Computed values

hexagonal molybdenum mononitride in #186, started as wurtzite by DFT (LDA) (remark: doubtful: it includes the strain energy of another functional's geometry) => energy relative to the P63mc phase 323.6 meV atom⁻¹
wurtzite ZnS in P63mc, started as wurtzite by DFT-PBE (remark: doubtful: it includes the strain energy of another functional's geometry) => energy relative to the P63mc phase 2.24 meV atom⁻¹
trigonal silicon carbide in #156 by PET-OMAD-S (machine-learned potential) => energy relative to the P63mc phase 0.34 meV atom⁻¹